Calculated properties

Compound, Symmetry, Case, Theory, Remark, E_vac − E_CBM (semilocal DFT) [eV], Semilocal ionization energy [eV]
CaGaH5, No. 4, (10-1)-oriented surface, r2SCAN, -, 2.48, 6.99
CoNb2O6, No. 136, (110)-oriented surface, r²SCAN+rVV10, about 0.5 eV less on a face of like energy; the crystal distorts in a learned potential, 4.92, 6.40
AsS2, C2/m, (001) surface, r²SCAN+rVV10, -, 4.10, 5.25
C40 CrSi2, -, (0001)-oriented surface, r²SCAN+rVV10, -, 3.61, 4.18
La6WO12, R-3, (0001) surface, r²SCAN+rVV10, -, 2.23, 5.78
LiAgInF5, C2/c, (011) surface, r²SCAN+rVV10, a learned potential puts a cut that couldn't be used 0.12 J/m² lower, 4.58, 7.04
NaScSnO4, No. 26, (010)-oriented surface, r²SCAN+rVV10, -, 3.66, 7.17
Bi3O2S3, I4/mmm, (001) surface, r²SCAN+rVV10, -, 4.20, 4.75
Fe2SiO4, No. 62, (100)-oriented surface, r²SCAN+rVV10, -, 3.59, 3.97
CuZn2GaTe4, I-42m, (110) surface, r²SCAN+rVV10, -, 3.69, 4.98
CsCuTe3, C2/c, (010) surface, r2SCAN, -, 3.35, 3.86
MgZn3Te4, No. 121, (110)-oriented surface, r²SCAN+rVV10, -, 3.57, 5.58
Hg2ZnS3, No. 36, (100)-oriented surface, r²SCAN+rVV10, -, 5.27, 5.90
Zn2InGaO5, No. 194, (10-10)-oriented surface, r²SCAN+rVV10, -, 4.62, 6.41
Cd3BeTe4, No. 215, (110)-oriented surface, r²SCAN+rVV10, -, 3.84, 5.54
CuTa3O8, No. 12, (010)-oriented surface, r²SCAN+rVV10, a learned potential puts a cut that couldn't be used 0.22 J/m² lower, 5.27, 6.77